First-principles data

RPBE gives Cl in fcc Rh (at the Σ3 (111)[1-10] coherent twin STGB) (number of solute atoms per unit GB area = 1.33 nm⁻²) (remark: the same calculation in r2SCAN missed its lab check) a minimum segregation energy over all sites, relative to the most stable bulk Rh site (negative if bound) of -0.10 eV.